{"compound": "chalcopyrite CuBSe2", "space_group": "I-42d", "system": "(110) surface", "method": "r2SCAN meta-GGA", "surface energy [J/m2]": 0.28}
{"compound": "BaLaAlHfO6", "space_group": "F-43m, #216", "system": "(311) face", "method": "r2SCAN meta-GGA", "remark": "perhaps lowered by a distortion", "surface energy [J/m2]": 2.01}
{"compound": "Sc2HfO5", "space_group": "C2/c, #15", "system": "(31-4) face", "method": "r2SCAN meta-GGA", "surface energy [J/m2]": 1.34}
{"compound": "Ba5Sn4O13", "space_group": "P4/mmm", "system": "(100) surface", "method": "r2SCAN meta-GGA", "surface energy [J/m2]": 1.14}
{"compound": "ordered Mg0.5Zn0.5O", "space_group": "Pmc21, #26", "system": "(130) face", "method": "r2SCAN meta-GGA", "surface energy [J/m2]": 1.33}
{"compound": "Ta3WNi2", "space_group": "Fmm2, #42", "system": "(110) face, treated as non-magnetic", "method": "r2SCAN meta-GGA", "surface energy [J/m2]": 3.03}
{"compound": "NaAlO2", "space_group": "Cm, #8", "system": "(130) face", "method": "r2SCAN meta-GGA", "remark": "may be polar", "surface energy [J/m2]": 1.45}
{"compound": "BaIrAs2", "space_group": "C2/m, #12", "system": "(111) face", "method": "r2SCAN meta-GGA", "surface energy [J/m2]": 0.68}
{"compound": "Sm4Re3Al5", "space_group": "C2221, #20", "system": "(010) face", "method": "r2SCAN meta-GGA", "surface energy [J/m2]": 1.39}
{"compound": "Rb2Hf5TaN9", "space_group": "Cm, #8", "system": "(13-2) face", "method": "r2SCAN meta-GGA", "surface energy [J/m2]": 1.20}
{"compound": "MgPd5Te", "space_group": "P4/mmm", "system": "(113) surface", "method": "DFT (PBEsol)", "surface energy [J/m2]": 1.33}
{"compound": "Li2Te2O5", "space_group": "Pbcn, #60", "system": "(120) face", "method": "r2SCAN meta-GGA", "surface energy [J/m2]": 0.22}
{"compound": "NaMo3Se3", "space_group": "P63/m, #176", "system": "(12-30) face", "method": "r2SCAN+rVV10", "remark": "perhaps lowered by a distortion", "surface energy [J/m2]": 0.36}
{"compound": "Sc4RuCl6", "space_group": "Pbam, #55", "system": "(100) face", "method": "r2SCAN+rVV10", "surface energy [J/m2]": 0.25}
{"compound": "RbY4Ge5", "space_group": "Cmcm, #63", "system": "(010) face", "method": "r2SCAN meta-GGA", "surface energy [J/m2]": 0.07}
{"compound": "Sn7OsSi16O48", "space_group": "P2, #3", "system": "(10-2) face", "method": "r2SCAN meta-GGA", "surface energy [J/m2]": 1.32}